| compound | symmetry | system | method | remark | result | lab value |
|---|---|---|---|---|---|---|
| Zr$_4$O | No. 221 | neutral Vac$_{Zr}$ defect (14-fold site), 40-atom cell | SCAN+rVV10 | - | mean density of states in a window of roughly ±0.4 eV centred on E$_F$ 0.810 states/eV per atom | - |
| 2H-NbSe$_2$ | No. 194 | Mg$_{Nb}$ defect, 1 in 8 | rVV10 | - | substitutional energy 1.53 eV | - |
| ordered Ba$_{2.5}$Ca$_{0.5}$Mg$_2$ | No. 123 | (101) slab, 8.4 Å film | BEEF-vdW | - | electron work function 2.73 eV | - |
| V$_5$MnSi$_2$ | No. 115 | As$_{Si}$ defect, 1 in 8 | PET-OMat-S (machine-learned potential) | - | substitutional energy 0.20 eV | - |
| Rb$_2$TeCl$_6$ | No. 87 | (101) slab, 5.9 Å film | HSE | - | average nearest-neighbor distance 2.738 Å; distance between the top and bottom atomic planes of the slab 2.907 Å; shortest interatomic distance d$_{min}$ 2.540 Å | - |
| SrLa$_2$Ag | No. 99 | neutral Vac$_{La}$ defect (next to 4 Ag, 8 La and 1 Sr), 32-atom cell | PBEsol+D3(BJ) | - | mean density of states in a window of roughly ±0.4 eV centred on E$_F$ 1.234 states/eV per atom | - |
| MgMoFe$_4$ | No. 216 | Ti$_{Mo}$ defect, 1 in 4 | r²SCAN | doubtful | cell length a 6.825 Å; mean dopant-site bond length (CN = 16) 2.869 Å; volume change per atom -0.006 % | - |
| Sr3RhC3P2N | Pm | - | GGA-PBEsol | - | G$_{VRH}$ 16.95 GPa; Young's modulus E in the Hill approximation 43.06 GPa; VRH Poisson's ratio 0.271; polycrystalline longitudinal elastic wave velocity v$_l$ 3.724 km/s; polycrystalline transverse sound velocity 2.089 km/s; θ$_D$ from elastic constants 253.2 K | - |
| Nb6VPd | I4/mmm | (100) surface, 4.6 Å film | optB88-vdW | doubtful | mean density of states in a window of roughly ±0.2 eV centred on E$_F$ 1.333 states/eV per atom | - |
| Li$_2$BaSiSSe$_3$ | No. 8 | Cl$_{Se}$ defect (site 1 of 2), 1 in 12 | WC | doubtful: it includes the strain energy of another functional's geometry | substitutional energy 0.48 eV | - |
| Co7Ge3Si | P3m1 | Cu substituting for Co (next to 6 Co, 2 Ge and 3 Si), 1 in 21 | r2SCAN+rVV10 | doubtful: it includes the strain energy of another functional's geometry | substitutional energy 0.21 eV | - |
| chalcopyrite CdSnAs$_2$ | No. 122 | Te$_{Sn}$ defect, 1 in 8 | LDA | doubtful: it includes the strain energy of another functional's geometry | substitutional energy 1.88 eV | - |
| CaAg2C2O6 | R-3 | Pb substituting for Ag, 1 in 8 | HSE | - | calculated max. energy gap near E$_F$ 1.853 eV; calculated gap between the highest occupied and lowest unoccupied levels 0.806 eV; net magnetic moment of the simulation cell (spin only) 0.999 Bohr magnetons; largest local spin magnetic moment μ$_{spin}$ 0.199 Bohr magnetons | - |
| IrSbP | P21/c | - | GGA-PBEsol | - | volume 18.4 Å³ per atom | - |
| ZnWO4 | P2/c | Au substituting for Zn, 1 in 4 | LDA | doubtful | net magnetic moment of the simulation cell (spin only) 0.001 Bohr magnetons; largest local spin magnetic moment μ$_{spin}$ 0.000 Bohr magnetons | - |
| ringwoodite (Mg$_2$SiO$_4$) | - | - | mBEEF | - | calculated max. energy gap near E$_F$ 6.118 eV; calculated gap between the highest occupied and lowest unoccupied levels 6.118 eV | Mg2SiO4 (forsterite, Pnma): band gap = 8.8 eV (298 K, approximate value) |
| Mg$_3$PdAl | No. 59 | - | optB88-vdW | doubtful: it includes the strain energy of another functional's geometry | formation enthalpy -0.37 eV per atom | - |
| TiW$_7$ | No. 229 | Hf$_{Ti}$ defect, 1 in 4 | GGA-PBEsol | - | mean density of states in a window of roughly ±0.4 eV centred on E$_F$ 0.439 states/eV per atom | - |
| Ca$_2$Ga$_2$O$_5$ | No. 46 | - | GGA-PBEsol | - | m$_e$* 0.31 m_e | - |
| Zr6FeCo5 | Cmmm | - | HSE | doubtful: it includes the strain energy of another functional's geometry | formation enthalpy -0.42 eV per atom | - |
| CaYO$_4$ | No. 8 | - | SOGGA | doubtful: it includes the strain energy of another functional's geometry | formation enthalpy -2.42 eV per atom | - |
| HfTi$_2$Sb | - | (001)-oriented film, about 8 Å thick (on the ordered crystal's own axes), with Nb for the outermost Ti | HISS | - | calculated band gap 0.00 eV | - |
| TlFeBr$_3$ | No. 62 | - | LDA | - | net spin moment 0.80 μ_B/atom | - |
| V5Pd7 | C2/m | (100) surface, 4.1 Å film | HSE | doubtful: the cells may be in different spin or electronic states, so their differences needn't come from the stated change | electron work function 4.13 eV | - |